Compound	Symmetry	Functional	Calculated band gap [eV]
Li2AuP	P63/mmc	r2SCAN meta-GGA	0.00